First-principles data

Ac2Lu2Te5S in Cm, -1.6% biaxial strain in the (010) plane
functional: HSE06
V/N: 32.2 Å3/atom

rhombohedral Al3 As3 Ga1 Sb1 in R3m, -3.6% uniaxial strain along [1-100], other dimensions held
functional: r²SCAN
energy relative to the unstrained structure: 13.71 meV/atom
axial stress under uniaxial loading (tensile positive): -5.124 GPa